Task: estimate the one-shot HSE06 on r2SCAN+rVV10 orbitals and geometries result for an unsupported (010) nanosheet comprising 6 cationic layers of orthorhombic Pca21-HfO$_{2}$ (P ∥ c, 1 H$_{2}$O(ads) per face, 26 Å² cell) (remark: not checked against measurements; sensitive to the arrangement of H; the k-mesh can miss a band edge).
Answer: mean electron affinity χ of the two faces, referenced to the bulk conduction band minimum 1.45 eV

Task: estimate the one-shot HSE06 on r2SCAN+rVV10 orbitals and geometries result for an unsupported (110) nanosheet comprising 6 cationic layers of orthorhombic Pca21-ZrO$_{2}$ (bulk polarization along c, pristine surfaces) (remark: not checked against measurements; the k-mesh can miss a band edge).
Answer: mean electron affinity χ of the two faces, referenced to the bulk conduction band minimum 1.25 eV

Task: estimate the HSE06 on r2SCAN+rVV10 geometries result for an unsupported (110) nanosheet comprising 8 cationic layers of orthorhombic Pca21-Hf$_{0.5}$Zr$_{0.5}$O$_{2}$ (c as the polar axis, Hf layers alternating with Zr layers, each surface carrying 1 adsorbed HF per 37 Å²) (remark: not checked against measurements; sensitive to the arrangement of H; the k-mesh can miss a band edge).
Answer: mean electron affinity χ of the two faces, referenced to the bulk conduction band minimum 2.64 eV